Computed values

Task: estimate the r2SCAN result for BaGe2F6 in C2/c, #15.
Answer: n-type DOS effective mass 6.5 m_e, effective density of states in the conduction band at 300 K 4.2e+20 cm⁻³, ΔE to next CB 0.00 eV, mh 2.4 m_e, valence band DOS mass 2.9 m_e and effective DOS Nv (T = 300 K) 1.3e+20 cm⁻³

Task: estimate the r2SCAN result for Mo2C in P-31m.
Answer: reflectance (λ = 450 nm) 54 %, reflectance (λ = 550 nm) 55 %, reflectance (λ = 633 nm) 57 % and reflectance (λ = 650 nm) 57 %

Task: estimate the r²SCAN+rVV10 result for C9H14O2 in P21.
Answer: average atomic basin volume of carbon from Bader analysis 7.9 Å3, average atomic basin volume of hydrogen from Bader analysis 6.3 Å3 and average atomic basin volume of oxygen from Bader analysis 17.0 Å3

Q: What does r2SCAN give for MoMnCo4 in F-43m?
A: The wavelength of the reflectance dip is 500 nm and the reflectance R(λ_dip) is 56 %.

Q: What does r2SCAN give for InZnTi2 in P4/mmm, #123?
A: The stiffness matrix element C11 is 154 GPa, the stiffness matrix element C12 is 96.4 GPa, the stiffness matrix element C13 is 65.2 GPa, the stiffness matrix element C33 is 185 GPa, the stiffness matrix element C44 is 91.9 GPa and the stiffness matrix element C66 is 88.9 GPa.

Q: What does r2SCAN give for Zn15Cu2Sc2 in R-3m, #166?
A: The wavelength of the reflectance dip is 560 nm and the reflectance R(λ_dip) is 51 %.

Task: estimate the r2SCAN result for Al2IrBa2 in R-3m, #166.
Answer: product of resistivity and electron mean free path along the least favourable axis 356 ×10⁻¹⁶ Ω m²

Q: What does r2SCAN give for Na2Ni2TiS4 in C2/m?
A: The average partial charge on sodium by Bader partitioning is 0.87 e, the average partial charge on nickel by Bader partitioning is 0.44 e, the average partial charge on titanium by Bader partitioning is 1.77 e and the average partial charge on sulfur by Bader partitioning is -1.10 e.

Task: estimate the r²SCAN+U+rVV10 result for MgCo5MnO12 in P1.
Answer: Curie-Weiss temperature θCW -34 K and magnon bandwidth 50 meV

Q: What does r²SCAN+rVV10 give for Np2BrCl8 in C2/m?
A: The calculated band gap with SOC is 0.00 eV.

Q: What does r2SCAN give for Al5Pd3La2 in Ibam, #72?
A: The reflectance (λ = 450 nm) is 50 %, the reflectance (λ = 550 nm) is 48 %, the reflectance (λ = 633 nm) is 52 % and the reflectance (λ = 650 nm) is 53 %.

Task: estimate the r2SCAN result for Cu2MgCa2 in C2/c, #15.
Answer: Im ε_inter at ħω = 3 eV 3.7 and Im ε_inter at ħω = 5 eV 2.3